DFT results

Pb4GaTaO8 in Cmmm, at 6 GPa
functional: PBEsol
average electron effective mass: 0.32 m0

IGZO (InGaZnO4) in #160, +1.5% isotropic strain within the (10-10) plane
functional: PBEsol
average electron effective mass: 0.18 m0
measured: unstrained InGaZnO4 (amorphous): electron mass 0.34 m_e

C3H5P3O8 in #36
functional: mTASK
average electron effective mass: 3.20 m0

Sc2S2Se in Immm, +3% shear strain between [001] and [100]
functional: r2SCAN
average electron effective mass: 0.49 m0

H2O6P2Zr in #164, -1.6% isotropic strain within the (0001) plane
functional: rev-vdW-DF2
remark: doubtful
average electron effective mass: 1.14 m0

hexagonal lanthanum(III) oxide in #164, +4.5% shear, axes [1-100] and [0001]
functional: PBEsol
remark: doubtful
average electron effective mass: 1.36 m0

NaNbO3 in Pm-3m, at 4 GPa
functional: WC
remark: doubtful
average electron effective mass: 0.38 m0

zinc silicate phase II, uniaxial strain ε = -2% along [001]
functional: LDA
average electron effective mass: 0.34 m0